In7As4Sb3 [R3, rhombohedral], S_As (site 2 of 2), 1 in 8 by PBEsol → theoretical gap between filled and empty levels 0.000 eV
Pt2S2SeTe [P21/m, monoclinic] by SOGGA → theoretical gap between filled and empty levels 0.000 eV